When N_O + F near the interface of amorphous SiO$_{2}$ on amorphous InGaZnO$_{4}$ (6.5 Å into the a-InGaZnO$_{4}$ from interface 1) is calculated with r²SCAN (remark: one site in one model; its depth differs with its charge; not checked against measurements), the binding energy (positive if bound) relative to interstitial F 5.1 Å into the amorphous InGaZnO4 (Fermi level at the CBM of amorphous InGaZnO4) is 0.36 eV.